Compound & Space group & Case & Method & Remark & Result \\
\hline
gallium(III) phosphide & F$\bar{4}$3m & Se substituting for P at the (110) antiphase boundary, after in-plane rigid-body translation from the ideal configuration, in the +1 charge state & HSE06 on r²SCAN geometries (VASP) & not checked against measurements & segregation energy at the site closest to the fault plane (negative = bound) 0.523 eV; E$_{seg}$ at the most stable site near the fault, negative for binding -0.010 eV \\
silicon carbide & P6$_{3}$mc & substitutional As on the Si site at the (4,2) single Shockley stacking fault on the (0001) plane, polytype 6H, Zhdanov numbers along the outward normal of the Si face, net charge +1 & HSE06 on r²SCAN geometries & not checked against measurements & dopant segregation energy at the site closest to the fault plane, taken from the side of the polar fault with the lower dopant energy, negative values meaning segregation is favored 0.053 eV; minimum segregation energy over sites near the planar fault, for the side of the polar fault on which the defect has the lower energy, negative if bound to the fault 0.004 eV \\
indium(III) phosphide & F$\bar{4}$3m & N substituting for P at the (110) antiphase boundary, after in-plane rigid-body translation from the ideal configuration, in the 0 charge state & HSE06 on r²SCAN geometries & not checked against measurements; the reference site may not be converged & segregation energy at the site closest to the fault plane (negative = bound) 0.084 eV; E$_{seg}$ at the most stable site near the fault, negative for binding -0.180 eV \\
ruthenium metal & Fm$\bar{3}$m & silicon on a ruthenium site at a coherent twin boundary (CTB) on (111) & RPBE on r²SCAN geometries & not checked against measurements; the reference site may not be converged & segregation energy at the site closest to the fault plane (negative = bound) 0.042 eV; E$_{seg}$ at the most stable site near the fault, negative for binding -0.024 eV \\
Mo & Im-3m & Rh on Mo's site at the top of the slip by 1/2[1-11] on (110) & RPBE on r²SCAN geometries & not checked against measurements & segregation energy at the site closest to the fault plane (negative = bound) -0.755 eV \\
gallium(III) nitride & P6$_{3}$mc & Si substituting for N at the I1 intrinsic stacking fault on (0001), q = -1 & PBEsol on r²SCAN geometries & not checked against measurements & dopant segregation energy at the site closest to the fault plane, taken from the side of the polar fault with the lower dopant energy, negative values meaning segregation is favored -0.051 eV \\
carbon & Fd$\bar{3}$m & zirconium on a carbon site at a coherent twin boundary (CTB) on (111), q = 0 & DFT (r2SCAN) & not checked against measurements; a lower structure may be missing & segregation energy at the site closest to the fault plane (negative = bound) -0.173 eV; E$_{seg}$ at the most stable site near the fault, negative for binding -0.603 eV; change in fault energy per 1% of sites, estimated for a dilute random solid solution 0.8 mJ/m² \\
one boron atom incorporated on the zirconium sublattice of ZrSi$_{2}$ at 4.3 Å below the silicon-terminated (021) face & - & axes c < a < b, B relaxes off the site & BEEF-vdW on rescaled rev-vdW-DF2 geometries & the same calculation in rev-vdW-DF2 missed its lab check on pure metals; metastable, as a structure with a displaced host atom lies lower; reference state: a host atom moved far off its site; reference state: metastable, as the impurity lies lower away from the site & segregation energy relative to the equivalent site 4.6 Å below the surface (negative if this site is favored) -0.39 eV \\